DFT results

bcc Fe in Im-3m | r²SCAN | net spin moment 2.65 Bohr magnetons per atom; vs measured: saturation moment per atom = 2.217 μB
Li3Pt2Bi2 in R3m | r2SCAN+rVV10 | net spin moment 0.00 Bohr magnetons per atom
ScRhH in Pmma | r²SCAN | net spin moment 0.00 Bohr magnetons per atom
BaAg2Te2 in P-3m1 | r2SCAN+rVV10 | net spin moment 0.00 Bohr magnetons per atom
MgZn2N2 in P-3m1 | r²SCAN | net spin moment 0.00 Bohr magnetons per atom
CdI2 in R-3m | r2SCAN+rVV10 | net spin moment 0.00 Bohr magnetons per atom
Rb3Lu(PO4)2 in P-3m1 | r²SCAN | net spin moment 0.00 Bohr magnetons per atom
half-Heusler TiFeSb | r²SCAN | net spin moment 0.33 Bohr magnetons per atom
Ag4I3Cl in Pm-3m | r2SCAN+rVV10 | net spin moment 0.00 Bohr magnetons per atom
PbCd5Ti7O20 in P1 | r²SCAN | net spin moment 0.00 Bohr magnetons per atom
CuBr-IV in P4/nmm | r2SCAN+rVV10 | net spin moment 0.00 Bohr magnetons per atom
Na4BaBi2 in R3m | r2SCAN+rVV10 | net spin moment 0.00 Bohr magnetons per atom
LiIr in P-6m2 | GGA-PBEsol | net spin moment 0.00 Bohr magnetons per atom
LiWO3(OH)·H2O in P21 | r2SCAN+rVV10 | net spin moment 0.00 Bohr magnetons per atom
Cs2SnICl3 in Cmc21 | r2SCAN+rVV10 | net spin moment 0.00 Bohr magnetons per atom
Ag3BiO3 in I41 | r²SCAN | net spin moment 0.00 Bohr magnetons per atom
PdSbI in P213 | r²SCAN | net spin moment 0.00 Bohr magnetons per atom
MgHgIn in Pmma | r²SCAN | net spin moment 0.00 Bohr magnetons per atom
Ba3TaCuAs4 in P21/m | HSE | net spin moment 0.00 Bohr magnetons per atom
wurtz-stannite AgCd2GaSe4 in Pmn21 | r2SCAN+rVV10 | net spin moment 0.00 Bohr magnetons per atom
Ca2RhBN2 in P4/mmm | r²SCAN | net spin moment 0.00 Bohr magnetons per atom
CsAgZnTe2 in I-4m2 | r2SCAN+rVV10 | net spin moment 0.00 Bohr magnetons per atom
K2NiH2 in Fdd2 | r²SCAN | net spin moment 0.00 Bohr magnetons per atom
LuThO3Br in P4/nmm | optB86b-vdW | net spin moment 0.00 Bohr magnetons per atom
KBaGeP2 in Fmmm | r²SCAN | net spin moment 0.00 Bohr magnetons per atom
ZnBe(CN2)2 in C222 | r²SCAN | net spin moment 0.00 Bohr magnetons per atom
YScRh2B4 in Pmn21 | GGA-PBE | net spin moment 0.00 Bohr magnetons per atom
LiSbSe2 in R-3m | r²SCAN | net spin moment 0.00 Bohr magnetons per atom
Y3BiO4Cl4 in Pmm2 | r2SCAN+rVV10 | net spin moment 0.00 Bohr magnetons per atom
NiAs-type FeN | r²SCAN | net spin moment 0.00 Bohr magnetons per atom
Sn2SF2 in C2/m | rev-vdW-DF2 | net spin moment 0.00 Bohr magnetons per atom
CsAgICl in Cmc21 | r²SCAN | net spin moment 0.00 Bohr magnetons per atom